First-principles data

formula  symmetry  system  theory  remark  result
gas-phase reaction Ca(tfac)2 → Ca(tfac) + tfac  -  tfac: trifluoroacetylacetonato  CCSD(T)//PBE0-D3(BJ)  not checked against measurements  bond-breaking enthalpy at 298 K 533.3 kJ/mol
gas-phase reaction PbF → Pb + F  -  -  ωB97M-V//PBE0-D3(BJ)  spin-orbit coupling is treated only roughly  bond-breaking enthalpy at 298 K 390.7 kJ/mol; ΔG (298 K, 1 bar) 366 kJ/mol; ΔG (500 K, 1 bar) 348 kJ/mol; ΔG (700 K, 1 bar) 330 kJ/mol
atomic N adsorbed on hydroxylated monoclinic HfO2(-111), with 2.3 terminal OH and 2.3 bridging OH per nm²  -  coverage 0.76 per nm²  rev-vdW-DF2//r²SCAN+rVV10  not checked against measurements; a bond of the surface opens  E<sub>slab</sub>+ads − E<sub>slab</sub> − E<sub>ads</sub>,free -2.00 eV; adsorption energy with respect to 1/2 N<sub>2</sub>(g) 3.15 eV
amorphous Al2O3 on amorphous InGaZn4O7  -  Al atom (bonded to 4 O at 1.77 to 1.89 Å; 1.3 Å from the defect's centre; 2.1 Å into the amorphous Al2O3 from the interface) at an O vacancy with added 2 H (charge +2; 1.4 Å into the amorphous Al2O3 from the interface) in a stack  HSE06 ΔSCF  atoms' shifts narrowly missed their lab check; one small model of the interface; includes a wider rearrangement of the stack; the frozen core made Al's shifts 12% off in test molecules  ΔE<sub>B</sub>(Al 2p) referenced to the average line position inside the a-Al<sub>2</sub>O<sub>3</sub> layer without the defect 1.16 eV
4H-SiC(0001) surface whose top silicon atoms each carry one chemisorbed OH  -  C atom (bonded to 3 H and O; one of 4 alike) of intact adsorbed Hf(OMe)4, coverage 1.02 × 10¹⁴ cm⁻²  PBEsol ΔSCF on r²SCAN+rVV10 geometries  not checked against measurements; an idealized termination  E<sub>b</sub>(C 1s) − E<sub>b</sub>(1s of C bonded to 3 H and O in gaseous Hf(OMe)4) -1.40 eV
GaN(10-10), with one OH on each top Ga and one H on each top N  -  etch step *Ga + *NH2 + HF(g) → *Ga-F + NH3(g) (HF turning NH2 into NH3; once the site has reacted with 1 HF), 0.99 nm² cell  r²SCAN+rVV10  -  Δμ per cell along the outward normal (final minus initial surface, any gaseous product removed) -0.03 e Å
silylation channel of the gas-phase TaI<sub>5</sub> + SiH<sub>4</sub> reaction leading to Ta(SiH<sub>3</sub>)I<sub>4</sub> + HI  -  -  PW6B95-D3(BJ)//ωB97X-D3(BJ)  not checked against measurements; the saddle lies below the separated products  ΔH‡(298 K) relative to separated reactants on the singlet surface 98.7 kJ/mol
MoSi<sub>2</sub>  I4/mmm  Mo-site Zr (Zr<sub>Mo</sub>)  DFT-r2SCAN  -  defect relaxation volume (225-site supercell) 8.6 Å3; nearest defect atom–Si distance 2.64 angstrom; Bader charge of the Zr defect atom 1.17 e
gaseous SiH3CH3  -  p = 10 Pa, p(N<sub>2</sub>) = 100 Pa  unimolecular rate theory on PBE0-D3(BJ)  the same calculation in ωB97M-V missed its lab check on main-group rates  log10 of the total first-order rate constant for one-step unimolecular decomposition, in s⁻¹, at 100 °C -20.2; log10 of the total first-order rate constant for one-step unimolecular decomposition, in s⁻¹, at 200 °C -12.9; log10 of the total first-order rate constant for one-step unimolecular decomposition, in s⁻¹, at 300 °C -8.2; log10 of the total first-order rate constant for one-step unimolecular decomposition, in s⁻¹, at 400 °C -4.9; temperature needed for one-step unimolecular decomposition at a total rate of 0.01 s⁻¹ 520 °C
fluorinated wurtzite ZnO(10-10), with 11.9 F per nm²  -  reaction Zn* + 2 F* + HBr(g) → Zn vacancy + ZnFBr(g) + HF(g) at a top Zn atom (originally bonded to 4 F and 1 O), 1.34 nm² cell  rev-vdW-DF2//r²SCAN+rVV10  r2SCAN+rVV10 missed its lab check on which materials etch; the surface is metastable, as it has a lower form  overall reaction energy per atom removed 1.43 eV
RuF adsorbed on C-precovered Ru(0001) with 3.9 C atoms per nm²  -  in-plane cell area 1.02 nm²  RPBE//rev-vdW-DF2  the same calculation in rev-vdW-DF2 missed its lab check on clean surfaces; the search may have missed a lower arrangement of the layer  formation energy with Ru(s), HF(g) and H<sub>2</sub>(g) as reference states 0.37 eV; adsorption energy difference from the bare surface (positive if weaker) 0.11 eV
zinc-blende BP  F-43m  P-site Ge (Ge<sub>P</sub>), q = -1, n<sub>def</sub> = 1 × 10²⁰ cm⁻³, no scattering by free carriers  r²SCAN + T-matrix and Boltzmann transport  this method missed its lab check on dopants that give free carriers  reduction in lattice thermal conductivity at 300 K 58 %; increase in inverse thermal conductivity at 300 K 3.0 m K/kW